Simulation summary

## BBr$_2$⁻ + H dissociation channel of isolated BHBr$_2$⁻
ωB97M-V//ωB97X-D3(BJ) results
remark: not checked against measurements
energy change on dissociation at 0 K: 3.27 eV